With PBEsol, we obtain for Ni3PdGeSi3 (Pm, #6) a density of states within about 0.2 eV of the Fermi level of 0.292 states/eV per atom.
Calculations on zirconium nickel zinc germanide (Zr2NiZnGe2) (Immm, #71) ((010) biaxial strain, ε = -1.6%) with PBE yield a density of states within about 0.2 eV of the Fermi level of 0.431 states/eV per atom, an energy relative to the unstrained cell of 6.936 meV/atom and a mean in-plane stress, positive in tension of -4.058 GPa.
With LDA, we obtain for the Au-Pd compound AuPd3 (Pm-3m, #221) (at the lattice parameters of AuAg3) a density of states within about 0.2 eV of the Fermi level of 1.398 states/eV per atom.
With PBEsol, we obtain for GeSi3C4 (Cm, #8) ((001) biaxial strain, ε = -1%) a density of states within about 0.2 eV of the Fermi level of 0.166 states/eV per atom.